When AgPt₂Ca₆ [Immm, #71] is calculated with r2SCAN meta-GGA, the states at the Fermi level per eV per atom of its element (Ca 3d) is 0.43, the states at the Fermi level per eV per atom of its element (Pt 5d) is 0.12 and the states at the Fermi level per eV per atom of its element (Ag 4d) is 0.039.
When Sn₂Pd₂Rh₄B [I4/mmm, #139] is calculated with r2SCAN meta-GGA, the states at the Fermi level per eV per atom of its element (Rh 4d) is 1.20, the states at the Fermi level per eV per atom of its element (Pd 4d) is 0.76, the states at the Fermi level per eV per atom of its element (Sn 5s) is 0.029, the states at the Fermi level per eV per atom of its element (Sn 5p) is 0.034 and the states at the Fermi level per eV per atom of its element (B 2p) is 0.025.
When GaRhMg [P6̄m2, #187] is calculated with r2SCAN meta-GGA, the states at the Fermi level per eV per atom of its element (Rh 4d) is 0.40, the states at the Fermi level per eV per atom of its element (Ga 4s) is 0.078 and the states at the Fermi level per eV per atom of its element (Ga 4p) is 0.34.
When Cu₆MgCa₁₂ [Im3̄, #204] is calculated with r2SCAN meta-GGA, the states at the Fermi level per eV per atom of its element (Ca 3d) is 0.57 and the states at the Fermi level per eV per atom of its element (Cu 3d) is 0.042.
When Zn₇Ni₂La₃ [R3̄m, #166] is calculated with r2SCAN meta-GGA, the states at the Fermi level per eV per atom of its element (La 5d) is 0.78, the states at the Fermi level per eV per atom of its element (La 4f) is 0.11, the states at the Fermi level per eV per atom of its element (Ni 3d) is 0.47 and the states at the Fermi level per eV per atom of its element (Zn 3d) is 0.009.
When Cu₂NaK₂Cl₆ [C2/m, #12] is calculated with r2SCAN+U+rVV10, the states at the Fermi level per eV per atom of its element (Cu 3d) is 1.42 and the states at the Fermi level per eV per atom of its element (Cl 3p) is 0.33.
We ran r2SCAN meta-GGA on Au₂AgCa₄ [Cm, #8] and found that its states at the Fermi level per eV per atom of its element (Ca 3d) is 0.48, its states at the Fermi level per eV per atom of its element (Ag 4d) is 0.022 and its states at the Fermi level per eV per atom of its element (Au 5d) is 0.033.
When GaNi₂Mg₂ [Immm, #71] is calculated with r2SCAN meta-GGA, the states at the Fermi level per eV per atom of its element (Ni 3d) is 0.46, the states at the Fermi level per eV per atom of its element (Ga 4s) is 0.070 and the states at the Fermi level per eV per atom of its element (Ga 4p) is 0.55.